{"compound": "gallium phosphide", "method": "HSE06", "calculated energy band gap [eV]": 2.28, "experimental value": "band gap 2.3 eV (zincblende, 300 K)"}
{"compound": "Pt", "space_group": "Fm-3m", "system": "-1.6% uniaxial strain along [110]", "method": "r2SCAN", "density of states within about 0.2 eV of the Fermi energy [states/eV per atom]": 1.718, "⟨vF⟩ [10⁵ m/s]": 4.373, "orientationally averaged unscreened plasma frequency [eV]": 8.928, "ρ × λ (directional average) [10⁻¹⁶ Ω m²]": 3.631, "E(ε) − E(0) [meV atom⁻¹]": 2.043, "σ_uniaxial (tensile > 0) [GPa]": -3.043, "experimental value": "unstrained Pt (Fm-3m): plasma energy 5.1 eV"}
{"compound": "trigonal GaAlAs2", "space_group": "P3m1, trigonal", "method": "r2SCAN", "cell volume per atom [Å³/atom]": 22.8}
{"compound": "aluminum", "system": "pressure: 3 GPa", "method": "PBEsol", "electron-phonon coupling strength λ": 0.367, "electron MFP at room temperature [nm]": 25.99, "experimental value": "Al (fcc, Fm-3m) at ambient pressure: electron–phonon coupling constant 0.381 (tunnelling spectroscopy)"}
{"compound": "tetragonal CdZn2SSe2", "space_group": "I-4m2, tetragonal", "system": "constrained to the MgZn2SSe2 lattice", "method": "mBJ", "hole effective mass (harmonic mean over directions) [m_0]": 0.445}
{"compound": "cubic LiCu2Si", "space_group": "Fm-3m, cubic", "system": "constrained to the LiCu2Ge lattice", "method": "LDA", "density of states within about 0.2 eV of the Fermi energy [states/eV per atom]": 0.227, "⟨vF⟩ [10⁵ m/s]": 10.66}
{"compound": "AgCu2Sn", "space_group": "P-6m2", "method": "r²SCAN+D3(BJ)-ATM", "cell volume per atom [Å³/atom]": 17.5}
{"compound": "cubic calcium magnesium tungstate", "space_group": "Fm-3m, cubic", "method": "PBEsol", "calculated energy band gap [eV]": 2.83}